Formula, System, Theory, Remark, Result
HCO on MeCp-covered Rh(111) (MeCp coverage 1.9 nm⁻²), 1.57 nm² of surface per periodic cell, r2SCAN+rVV10//rev-vdW-DF2, the same calculation in rev-vdW-DF2 missed its lab check on clean surfaces; the slab's lower magnetic state isn't used, "energy of formation from CH4(g), H2O(g) and H2(g) 1.25 eV"
OH adsorbed on Ir(111) precovered with 1.9 hfac per nm², "1.61 nm² cell, hfac: hexafluoroacetylacetonate", rev-vdW-DF2, "this method missed its lab check on clean surfaces; the layer rearranges into a higher form than its reference, and a lower one may exist", ΔE_form (ref. H2O(g) and H2(g)) 0.13 eV